DFT results

r2SCAN run on MoFeSi (Pnma) finished: formation energy = -0.3 eV/atom
r²SCAN+U run on Mo2Fe3KO11 (P321, #150) finished: calculated E_g = 2.4 eV